Computed values

formula & symmetry & system & functional & remark & result \\
\hline
Ni$_5$O$_6$ & #12 & at 300 K & r²SCAN+U & - & κ$_L$ along a 12 W m⁻¹ K⁻¹; b-axis lattice thermal conductivity 12 W m⁻¹ K⁻¹; c-axis phonon thermal conductivity k$_{ph}$ 12 W m⁻¹ K⁻¹ \\
Ag$_2$CdSiTe$_2$Se$_2$ & #5 & p-type carriers & r²SCAN+SOC & The undoped crystal's own electrons and holes change the coefficient by 10 μV/K or more up to 10¹⁹ per cm³ at 900 K, and the second set's often at heavier doping and lower temperature too. Those values hang on the gap, and on giving electrons and holes the same relaxation time. r2SCAN usually makes a gap too narrow. HSE06 gives these bands a gap of 1.18 eV & thermoelectric power (TEP) at 900 K with doping of 1e+18 per cubic centimetre 213 μV/K; thermoelectric power (TEP) at 900 K with doping of 1e+19 per cubic centimetre 516 μV/K; thermoelectric power (TEP) at 900 K with doping of 1e+20 per cubic centimetre 330 μV/K; thermoelectric power (TEP) at 900 K with doping of 1e+21 per cubic centimetre 147 μV/K \\